At the PBEsol (partly with r²SCAN force constants) + T-matrix and Boltzmann transport level, Zn_C in 4H-silicon carbide (4H polytype, hexagonal (h) C site, charge +1, 3 unpaired electrons, no free-carrier scattering, 1e20 defects/cm³, 300 K, relaxation-time approximation) (remark: the same calculation in r2SCAN missed its lab check on dopants that give free carriers; the defect's scattering is probably a little low; leaves out scattering by the defect's spin or reorientation; from a small supercell, whose images affect the defect strongly) shows a phonon frequency at 50% cumulative lattice thermal conductivity of 2.6 THz and a phonon MFP Λ at κ_cum/κ_L = 50% of 1200 nm.